{"formula": "Al3InN4", "sg": "Pm-3m", "xc": "rSCAN", "excess enthalpy over a mechanical mixture of Fm-3m InN and Fm-3m AlN [meV/atom]": 289.7}
{"formula": "AlInN2", "sg": "P4/mmm, No. 123", "xc": "rSCAN", "excess enthalpy over a mechanical mixture of Fm-3m InN and Fm-3m AlN [meV/atom]": 323.1}